DFT results

Task: estimate the DFT (r2SCAN) result for substitutional Nb on the Si site at the Si-core 30° Shockley partial in carborundum [F4̄3m, no. 216] (Burgers vector 1/6⟨112⟩, line along ⟨110⟩, glide plane (111), core structure: glide set, with its core atoms paired along the line, one defect per 12.3 Å of line).
Answer: shortest interatomic distance from Nb in the bulk crystal (charge state +1) 2.02 Å and net charge on the niobium atom from Löwdin population analysis, for the bulk defect with total charge +1 1.21 e